Calculated properties

| Crystal | Symmetry | System | Functional | Remark | Effective formation energy at 300 °C in the stoichiometric crystal [eV] | Effective defect formation energy E_f,eff from the local Arrhenius slope of concentration at 300 °C, off-stoichiometric with 0.2 at.% excess Ru [eV] | Effective defect formation energy E_f,eff from the local Arrhenius slope of concentration at 300 °C, off-stoichiometric with 0.2 at.% excess Si [eV] |
|---|---|---|---|---|---|---|---|
| Ru2Si | Pnma | Si self-interstitial (Si(i)), Ru-site Si-Ru dumbbell with approximate ⟨001⟩ orientation | r2SCAN + dilute-defect thermodynamics | not checked against measurements | 2.96 | 3.67 | 2.25 |